At the r²SCAN+rVV10 level, SrGa2Se2S2 in Cccm (at 300 K) shows a median mean free path of heat-carrying phonons of 32 nm, a median group velocity v_g of the heat carriers of 2.1 km s⁻¹ and a median lifetime of heat-carrying phonons of 15 ps.

According to r²SCAN+rVV10, CuBiP2Se6 in R-3 (300 K) has a median mean free path of heat-carrying phonons of 32 nm, a median group velocity v_g of the heat carriers of 1.6 km s⁻¹ and a median lifetime of heat-carrying phonons of 15 ps.